[optPBE-vdW] trigonal Hf2PtNi3Al2 (P3m1): DOS within ~0.2 eV of E_F = 0.596 states/eV per atom
[SOGGA] trigonal Au5Ag4Sb (P3m1), at 4 GPa: DOS within ~0.2 eV of E_F = 0.267 states/eV per atom